HSE03 gives a sheet of Bi2Te3 (R-3m) (2 layers) an ionization energy of 5.15 eV. Measurements on Bi2Te3 (R-3m) find an ionisation energy of 5.3 eV (photoemission threshold).
WC predicts that Mg1 Te5 Zn4 (R3m) has a CBM effective mass of 0.09 m_0.
PBE predicts that O4 Ti1 W1 (100) (I4̄m2) (film thickness 7.9 Å) has a work function Φ of 3.91 eV.
PBE0 predicts that the (100) surface of Sr2TiSnO6 (I4/m) (8.5 Å film) has a theoretical electronic band gap of 4.59 eV.
HSE06 gives a sheet of CrBr3 (R-3) (2 layers) an ionization energy of 7.42 eV.
PBEsol gives Pt2 S2 Se1 Te1 (010) (Cm) (film thickness 7.5 Å) a DOS within ~0.2 eV of EF of 0.561 states/eV per atom.
PBE+D3(BJ) predicts that the (11-20) surface of Hg2AsI (R3m) (9.0 Å film) has a conduction band minimum below the vacuum level of 3.82 eV.
r2SCAN predicts that Al1 Ga1 Ti2 (110) (Pmmm) (film thickness 11.6 Å) has a work function Φ of 4.33 eV.
r2SCAN predicts that the (001) surface of monoclinic HfO2 (P21/c) (13.2 Å film) has a conduction band minimum below the vacuum level of 3.09 eV. When HfO2 (phase not stated) is measured, the electron affinity is 2.5 eV.
SevenNet-l3i5 (machine-learned potential) predicts that Ge1 Hf1 O8 Si2 (I4̄m2) has a mean atomic volume of 10.4 Å³ per atom.
r2SCAN gives the Sn_Al defect (6-fold site) in andalusite (Al₂SiO₅) (1/8 substitution) (remark: doubtful) a substitution energy E_sub of 7.06 eV.
PBE predicts that γ-TiAl (110) (film thickness 6.0 Å) has a mean nearest-neighbour distance of 2.794 Å, a slab thickness between the outermost nuclei of 3.946 Å and a minimum interatomic distance of 2.783 Å.